Simulation summary

| formula | case | method | remark | shortest W–W bond length [Å] | largest bonded W–W distance [Å] | W(surface)-C(adsorbate) bond distance [Å] |
|---|---|---|---|---|---|---|
| clean W(110) | surface W atom (bonded to 10 W, and to C of the adsorbate; level with the adsorbate-free surface's top heavy atom; one of 3 alike) beside the adsorbed product of the step Ru(dmbd)(CO)3 → Ru(dmbd)(CO)2* + CO* (dmbd = 2,3-dimethylbutadiene), adsorbed at a surface density of 0.88 × 10¹⁴ per cm² | r2SCAN+rVV10 | the product may have lower forms | 2.68 | 3.18 | 1.96 |